ZnNi₃Y₄ in Pmm2, orthorhombic was studied in r²SCAN, where its net spin moment equals 0.00 μ_B/atom.
VLiCs₂O₄ in Cmc2₁, orthorhombic was studied in r²SCAN, where its net spin moment equals 0.00 μ_B/atom.
Within r²SCAN+U, MoO2 in Pnma is found to have a net spin moment of 0.67 μ_B/atom.
NiTh in Cmcm, orthorhombic was studied in r²SCAN, where its net spin moment equals 0.00 μ_B/atom.
CdCu₂SiS₄ in Pmn2₁, orthorhombic was studied in r²SCAN+rVV10, where its net spin moment equals 0.00 μ_B/atom.
NiAuSn in P63/mmc was studied in r²SCAN+rVV10, where its net spin moment equals 0.00 μ_B/atom.
ErSi in Cmcm, orthorhombic was studied in r²SCAN (remark: 4f moments left out), where its net spin moment equals 0.00 μ_B/atom.
Within r²SCAN, arsenopyrite (FeAsS) is found to have a net spin moment of 0.00 μ_B/atom.
Within r²SCAN, KPO₂F₂ in Pnma, orthorhombic is found to have a net spin moment of 0.00 μ_B/atom.
Within r²SCAN+rVV10, Sc2AsSe in P63/mmc is found to have a net spin moment of 0.00 μ_B/atom.
Within r²SCAN, Ni₂Fe₅ in I4/mmm, tetragonal (remark: the magnetic order is undecided) is found to have a net spin moment of 2.16 μ_B/atom.
ScZnRbTe₃ in Cmcm, orthorhombic was studied in r²SCAN+rVV10, where its net spin moment equals 0.00 μ_B/atom.
Within r²SCAN+U, Mn2Sb2O7 in C2/m is found to have a net spin moment of 0.00 μ_B/atom.
Within r²SCAN, Ag2CdSiS4 in Pc is found to have a net spin moment of 0.00 μ_B/atom.
AlFe₅Si₄ in P2₁2₁2₁, orthorhombic was studied in r²SCAN, where its net spin moment equals 0.64 μ_B/atom.
Within r²SCAN, Fe3Co5 in Cmmm is found to have a net spin moment of 2.28 μ_B/atom.
AlTi₅Sb₂ in I4/mcm, tetragonal was studied in r²SCAN, where its net spin moment equals 0.00 μ_B/atom.
ScLiO₂ in P4/nmm, tetragonal was studied in r²SCAN, where its net spin moment equals 0.00 μ_B/atom.
Within r²SCAN, Ga₅Rh₆ in I4/mmm, tetragonal is found to have a net spin moment of 0.00 μ_B/atom.
Within r²SCAN, ZrScNaO₄ in Pmc2₁, orthorhombic is found to have a net spin moment of 0.00 μ_B/atom.
NbTiB₃ in Cmcm, orthorhombic was studied in r²SCAN, where its net spin moment equals 0.00 μ_B/atom.
Within r²SCAN+rVV10, PbLiCl₃ in R3c, rhombohedral is found to have a net spin moment of 0.00 μ_B/atom.
Al₂CuAsSe₂ in I4̄m2, tetragonal was studied in r²SCAN+rVV10, where its net spin moment equals 0.00 μ_B/atom.
ordered K₀.₂Na₀.₈Cl in R3̄m, rhombohedral was studied in r²SCAN+rVV10, where its net spin moment equals 0.00 μ_B/atom.